DFT results

compound	symmetry	theory	result
V$_{8}$Bi$_{7}$SrO$_{32}$	P1	HSE06	theoretical band gap with spin-orbit coupling 1.18 eV
Ti4Sn14IrAsO40	P-1	r2SCANh	theoretical band gap with spin-orbit coupling 1.74 eV; density 6.68 g/cm³; energy above competing phases 34 meV/atom
AuAl31Sn16Te16	P2	HSEsol	theoretical band gap with spin-orbit coupling 0.54 eV; density 4.38 g/cm³; energy above competing phases 107 meV/atom
SnHf$_{7}$O$_{16}$	P1	HSE06	theoretical band gap with spin-orbit coupling 5.04 eV
Hf$_{7}$AsO$_{16}$	P1	HSE06	theoretical band gap with spin-orbit coupling 3.08 eV
Sc$_{4}$Au$_{3}$AgO$_{8}$	P6$_{3}$/mmc	HSE06	theoretical band gap with spin-orbit coupling 2.82 eV; density 7.55 g/cm³; energy above competing phases 4 meV/atom
Lu8Hf3Se18	C2	HSE06	theoretical band gap with spin-orbit coupling 1.91 eV
Mn$_{3}$Y$_{2}$Te$_{3}$O$_{18}$	P321	HSE06	theoretical band gap with spin-orbit coupling 4.01 eV
InBe$_{8}$Zn$_{3}$Te$_{12}$	P1	r2SCANh	theoretical band gap with spin-orbit coupling 1.03 eV; density 5.30 g/cm³; energy above competing phases 69 meV/atom